DFT results

bare a-InGaZnO4, surface In atom (bonded to 4 O, and to N of the adsorbate; 1.1 Å below the adsorbate-free surface's top heavy atom) beside intact adsorbed Sn(NMe2)4, areal coverage of 0.86 per square nanometer
functional: HSE06 ΔSCF on r2SCAN+rVV10 geometries
remark: its lab check passed, but had no case like this; one small patch, and a learned potential made the glass
In 3d5/2 CLS relative to the substrate component: -0.24 eV